DFT results

CaCuP [P63/mmc]
functional: r2SCAN + SOC
remark: The undoped crystal's own electrons and holes change the coefficient by 10 μV/K or more up to 10¹⁹ per cm³ at 300 K, up to 10²⁰ at 600 K and up to 10²⁰ at 900 K, and the second set's often at heavier doping and lower temperature too. Those values hang on the overlap, and on giving electrons and holes the same relaxation time. r2SCAN can close a real gap. HSE06 gives these bands a gap of 0.40 eV
undoped conductivity over relaxation time (300 K): 5.0 ×10¹⁸ per Ω m s
undoped conductivity over relaxation time (600 K): 11 ×10¹⁸ per Ω m s
undoped conductivity over relaxation time (900 K): 18 ×10¹⁸ per Ω m s

Al$_2$MnTi [No. 123]
functional: DFT (PBEsol)
current weighted mean free path at 300 K: 6.8 nm
currents spin polarisation towards the majority: 11 %

molybdenum pentoxide [No. 59], T = 300 K
functional: r2SCAN+U+rVV10
frequency below which heat is carried in 100 nm grains (50%): 107 cm-1
frequency below which heat is carried in 100 nm grains (90%): 517 cm-1

GeNb2O6 [R3]
functional: r2SCAN meta-GGA
highest polar longitudinal frequency: 959 cm-1